Calculated properties

Calculations on the aqueous cleavage of the Si-N bond of Si(OH)3-NHSiH3 (a cluster model of silicon nitride) by HF with H3PO4 (3 further explicit waters, etchant at 1 mol/L, its parts already together, associative path) with B3LYP-D4/C-PCM (remark: this method missed its lab check; ωB97M-V's Si-N barriers are far below those from measured etch rates) yield a free energy rise between the two structures that determine the ωB97M-V barrier (25 °C) of 35.9 kJ mol⁻¹.
With B3LYP-D4/C-PCM, we obtain for the aqueous cleavage of the Ge-Si bond of Ge(OSiH3)3-SiH3 (a cluster model of SiGe under its native oxide) by HF (3 further explicit waters, etchant at 1 mol/L, direct path with no adduct) (remark: this method missed its lab check; ωB97M-V's barriers for Ge and SiGe are far above those from measured etch rates) a free energy rise between the two structures that determine the ωB97M-V barrier (25 °C) of 207.5 kJ mol⁻¹.
Calculations on Si–O bond cleavage in Si(OH)F₂-OSiH₃ (a cluster model of SiO₂) by HF together with H₃O⁺ in aqueous solution (3 more waters included explicitly, 1 mol dm⁻³ etchant with its components already associated, proceeds associatively) with B3LYP-D4/C-PCM (remark: this method missed its lab check) yield a free energy rise between the two structures that determine the ωB97M-V barrier (25 °C) of 49.9 kJ mol⁻¹.
Calculations on Si–Si hydrolysis of Si(OH)₃-SiH₃ (silicon cluster model, aqueous, HF-assisted) (with 3 extra explicit water molecules and 1 M etchant, via an associative route) with B3LYP-D4/C-PCM (remark: this method missed its lab check) yield a free energy rise between the two structures that determine the ωB97M-V barrier (25 °C) of 115.4 kJ mol⁻¹.